With r2SCAN, we obtain for the (112) surface of Sr3WO6 (P21/c) a VBM depth below vacuum of 5.24 eV.

With r2SCAN+D4, we obtain for Cl20FGeNb9O9 (Cm) a net magnetic moment μ of 0.00 μB per atom.

Calculations on the (111) B2Ta5W4 surface (Cmmm) with r2SCAN yield a surface energy of 3.25 J m⁻².

With PBEsol, we obtain for the (310) surface of NaCd4O4 (I4/m) an electron work function of 3.44 eV.

With r2SCAN+rVV10, we obtain for Ag3Se3Y (R-3) an atomic volume of 23.3 Å³/atom.

Calculations on Cd2MgS3 (Cmc21) with r2SCAN yield an atomic volume of 24.4 Å³/atom.

Calculations on MgBe2Ti5CN6 (R3m) with r2SCAN yield an E_form of -1.54 eV atom⁻¹.

With r2SCAN+rVV10, we obtain for La2ThO4Te (P4/mmm) a bulk modulus B0 of 102 GPa.

Calculations on ordered Cs2NaYOF5 (Fmmm) with r2SCAN+rVV10 yield an atomic volume of 18.8 Å³/atom.

With r2SCAN, we obtain for C2Mo2TiZn (P63/mmc) a net magnetic moment μ of 0.00 μB per atom.

With Boltzmann equation in r2SCAN, we obtain for WO3 (Pbcm) a coherence fraction κC/(κP + κC) at 300 K from r2SCAN BTE calculations of 12.00 %, a max/min LTC anisotropy at 300 K (DFT-r2SCAN + BTE) of 1.68, a lattice contribution to the thermal conductivity along the least conducting axis at 300 K, calculated by solving the BTE with the r²SCAN functional of 5.41 W m-1 K-1, a r2SCAN BTE mode-averaged phonon linewidth normalized by frequency at 300 K of 1.80 % and a direction-averaged lattice contribution to the thermal conductivity at 300 K from Boltzmann transport theory at the r2SCAN level of 6.99 W m-1 K-1.

With an independent-particle absorption spectrum (r2SCAN+rVV10, shifted to HSE06's gap), we obtain for AlGaTe5 (Cm) (remark: by direct transitions alone, 0.47 eV above the indirect gap) an E(α = 1 μm⁻¹) of 1.53 eV.